Simulation summary

first transition state in the aqueous cleavage of the Si-H bond of SiH3-H by HF2⁻ with NH4⁺, 3 further explicit waters, etchant at 1 mol/L, its parts already together, associative path; at this point: Si-F forms and 2 H transfers
functional: ωB97M-V/SMD//B3LYP-D4
Wiberg bond index of the Si–H bond to the leaving group: 0.94
IAO atomic charge at the Si centre: 0.65 e
charge of the departing H atom in the intrinsic atomic orbital basis: -0.17 e
Si-F WBO (bond being formed): 0.18